Q: What does r2SCAN meta-GGA give for cubic In7RhGeO8 (space group F-43m, no. 216)?
A: The static dielectric constant κ is 16.5.

Task: estimate the HSE06 hybrid DFT result for trigonal In2HfF6 (space group P-3m1, no. 164).
Answer: optical permittivity ε_opt 3.65, index of refraction (n) 1.91, birefringence magnitude 0.439, normal-incidence reflectivity from ε∞ 0.098 and electronic polarizability 20.2 Å³ per formula unit

Task: estimate the r2SCAN meta-GGA result for β-lanthanum scandium borate (space group R32, no. 155) (at 600 K).
Answer: κL ∥ a (within one 100 nm grain) 1.9 W m-1 K-1, κL ∥ b (within one 100 nm grain) 1.9 W m-1 K-1 and lattice thermal conductivity along the c axis within a single 100 nm grain 1.6 W m-1 K-1

Task: estimate the r2SCAN+U and HSE06 result for cubic HfVF6 (space group Fm-3m, no. 225) (remark: has imaginary modes).
Answer: largest ωLO among the polar modes 637 cm-1

Task: estimate the r2SCAN meta-GGA result for wurtzite ZnTe (space group P63mc).
Answer: NLO coefficient d_powder 27.6 pm/V, maximum second-order NLO coefficient d for co-polarized fundamental and SH waves 59.9 pm/V and Miller's delta 0.094 pm/V

Task: estimate the r2SCAN+U result for orthorhombic NiGeO3 (space group Pmma, no. 51) (remark: has imaginary modes; without LO-TO splitting).
Answer: highest phonon wavenumber at q = 0 (without LO–TO splitting) 854 cm-1

Q: What does r2SCAN+U give for tetragonal CaTaWO6 (space group P42nm, no. 102) (at 300 K)?
A: The Λ_median of heat-carrying phonons is 37 nm, the thermal-conductivity-weighted median phonon group velocity is 2.9 km s⁻¹ and the median relaxation time of heat-carrying phonons is 10 ps.

Q: What does r2SCAN with spin–orbit coupling give for p-type conduction in monoclinic CaCuScTe3 (space group P21/m, no. 11) (remark: The undoped crystal's own electrons and holes change the coefficient by 10 μV/K or more up to 10¹⁸ per cm³ at 300 K, up to 10¹⁹ at 600 K and up to 10²⁰ at 900 K, and the second set's often at heavier doping and lower temperature too. Those values, of which some even have their sign reversed, hang on the gap, and on giving electrons and holes the same relaxation time. r2SCAN usually makes a gap too narrow. HSE06 gives these bands a gap of 0.70 eV)?
A: The thermoelectric power (TEP) at 300 K with doping of 1e+18 per cubic centimetre is 418 μV/K, the thermoelectric power (TEP) at 300 K with doping of 1e+19 per cubic centimetre is 238 μV/K, the thermoelectric power (TEP) at 300 K with doping of 1e+20 per cubic centimetre is 95 μV/K and the thermoelectric power (TEP) at 300 K with doping of 1e+21 per cubic centimetre is 26 μV/K.